{"formula": "Ruddlesden-Popper Sr2TiO4 supercell (4 f.u.) in which Ba replaces 2 of the Sr atoms", "case": "lowest arrangement found, stress-free, space group Pmma, the ideal Ruddlesden-Popper cell's axes a ≤ b, single domain at 0 K and fixed strain", "xc": "PBEsol", "remark": "the same calculation in r2SCAN+rVV10 missed its lab check", "permittivity between fields of ±1 MV/cm (along b)": 110, "polarization induced by 1 MV/cm (along b) [μC/cm²]": 9.67, "energy density stored at 1 MV/cm (along b) [J/cm³]": 4.31}
{"formula": "gas-phase dissociation Mo(MeCp)(CO)(NO) → Mo(CO)(NO) + MeCp", "xc": "ωB97M-V//ωB97X-D3(BJ)", "remark": "not checked against measurements; the double hybrid and the other functionals disagree; a ground state's spin is unsure", "bond dissociation energy at 0 K [eV]": 4.56}
{"formula": "clean (100) surface of TiN", "case": "reaction Mo(NMe2)4 → Mo(NMe2)3* + NMe2* (Mo(NMe2)4 = tetrakis(dimethylamido)molybdenum), 1.16 nm² cell", "xc": "r2SCAN+rVV10", "remark": "a structure isn't fully relaxed; crowded by its periodic images", "Mo-N distance at the transition state (a bond that the reaction breaks) [Å]": 3.57, "lower bound on the transition state's imaginary frequency [cm-1]": 159}
{"formula": "tetragonal (P42/nmc) Hf0.5Zr0.5O2 with Y on 6.25% of the cation sites and compensating vacancies on 1.56% of the O sites", "case": "clamped to the polar phase's (111) plane at +1% biaxial strain, in its own lowest orientation, one quasi-random Hf15Zr15Y2O63 cell", "xc": "r²SCAN", "remark": "not checked against measurements; the tetragonal cell is distorted, and is tetragonal only on average", "mean optical permittivity": 4.80}
{"formula": "a parallel bilayer of SnS2 on GaS in AbbA CaB stacking", "case": "sites lettered from the bottom, anions in capitals, strained to a common lattice", "xc": "optB86b-vdW", "remark": "not checked against measurements", "electrostatic potential step (vacuum above minus below) [mV]": -7.5, "interlayer shear mode of rigid layers [cm-1]": 16.9, "interlayer breathing mode of rigid layers [cm-1]": 30.8}
{"formula": "rutile-type TiO2 with 1 Mg and 2 Ta substituted on the Ti sublattice per 16-formula-unit cell", "case": "lowest arrangement found, stress-free, space group Cm, the ideal rutile cell's axes a ≤ b", "xc": "PBEsol", "remark": "the same calculation in PBEsol on the r2SCAN+rVV10 structure missed its lab check; the rutile cell can't hold a distortion that may lower it", "optical permittivity along a": 6.69, "optical permittivity along b": 6.69, "optical permittivity along c": 7.89}
{"formula": "alpha-Al2O3", "sg": "R-3c", "case": "Ni_Al, charge -1, 2 unpaired electrons, no free-carrier scattering, 1e20 defects/cm³", "xc": "PBEsol (partly with r2SCAN force constants) + T-matrix and Boltzmann transport", "remark": "the same calculation in r2SCAN missed its lab check on dopants that give free carriers; the defect's scattering is probably a little low; leaves out scattering by the defect's spin or reorientation", "mean phonon-defect scattering rate (2 THz) [ns⁻¹]": 0.23, "mean phonon-defect scattering rate (3 THz) [ns⁻¹]": 1.5, "mean phonon-defect scattering rate (4 THz) [ns⁻¹]": 7.6, "mean phonon-defect scattering rate (6 THz) [ns⁻¹]": 110, "mean phonon-defect scattering rate (8 THz) [ns⁻¹]": 97, "mean phonon-defect scattering rate (12 THz) [ns⁻¹]": 96}
{"formula": "H-terminated Si(100)-(2×1) (one H per dimer atom)", "case": "Sn atom (in C6H18N3Sn; bonded to 3 N, and to Si of the surface) of the adsorbed product of the step Si-H* + Sn(NMe2)4 → Si-Sn(NMe2)3* + HNMe2, coverage 0.85 per nm²", "xc": "r2SCAN+rVV10", "remark": "the product may have lower forms", "shortest bond length Sn-N [Å]": 2.03, "longest bond length Sn-N [Å]": 2.05, "bond length Sn-Si (to the surface) [Å]": 2.59, "height above the adsorbate-free surface's top heavy atom [Å]": 2.5}
{"formula": "adlayer of atomic Si on Si-terminated IrSi(011) (axes b < a < c)", "case": "1.57 nm² cell", "xc": "rev-vdW-DF2", "remark": "not checked against measurements", "mean formation energy per adsorbate (0.6 per nm², against SiH4(g) and H2(g)) [eV]": -0.73, "mean formation energy per adsorbate (2.5 per nm², against SiH4(g) and H2(g)) [eV]": -0.68, "mean formation energy per adsorbate (7.6 per nm², against SiH4(g) and H2(g)) [eV]": -0.56, "mean formation energy per adsorbate (10.2 per nm², against SiH4(g) and H2(g)) [eV]": -0.47, "mean formation energy per adsorbate (12.7 per nm², against SiH4(g) and H2(g)) [eV]": -0.40, "mean formation energy per adsorbate (16.5 per nm², against SiH4(g) and H2(g)) [eV]": -0.31}
{"formula": "gas-phase reaction Zn(NMe2) → Zn + NMe2", "xc": "a collision-limit estimate on PBE0-D3(BJ)", "remark": "not checked against measurements", "log10 of an upper bound on the high-pressure rate constant in s⁻¹ (200 °C)": 11.1, "log10 of an upper bound on the high-pressure rate constant in s⁻¹ (300 °C)": 11.8, "log10 of an upper bound on the high-pressure rate constant in s⁻¹ (400 °C)": 12.3}
{"formula": "a-InGaZnO4", "case": "O atom (neighbours Ga at 1.82 Å (which has 4 O), Ga at 1.84 Å (4 O), Zn at 2.05 Å (6 O); 2.88 Å from the defect) at an O vacancy (charge 0; the missing O was bonded to 2 Ga and 1 Zn; nearest metals Ga at 1.1 Å, Zn at 2.1 Å, Ga at 2.8 Å, Ga at 3.0 Å and Ga at 3.2 Å), 1 eV broadening, energy scale calibrated to ZnO's measured peak", "xc": "r2SCAN with a full core hole", "remark": "such values missed their lab check; a learned potential made the glass", "onset of the O K-edge absorption (where the cross-section reaches 0.25 Mb) [eV]": 532.28, "centroid of the O K-edge absorption (over 528 to 548 eV) [eV]": 538.73, "peak energy of the O K-edge absorption (1st of 4 peaks) [eV]": 533.8, "peak energy of the O K-edge absorption (2nd of 4 peaks) [eV]": 535.7, "peak energy of the O K-edge absorption (3rd of 4 peaks) [eV]": 537.0, "peak energy of the O K-edge absorption (4th of 4 peaks) [eV]": 540.5}
{"formula": "Co–W pair (neutral atoms, isolated)", "case": "lowest electronic state found, head-on collision, by centre-of-mass energy", "xc": "scalar-relativistic r2SCAN", "remark": "not checked against measurements; r2SCAN's free Co atom has a configuration that isn't the lowest in CCSD(T); lacks spin-orbit coupling, which matters here", "distance of closest approach (at 1 eV) [Å]": 1.648, "distance of closest approach (at 3 eV) [Å]": 1.570, "distance of closest approach (at 10 eV) [Å]": 1.430, "distance of closest approach (at 30 eV) [Å]": 1.261, "distance of closest approach (at 100 eV) [Å]": 1.047}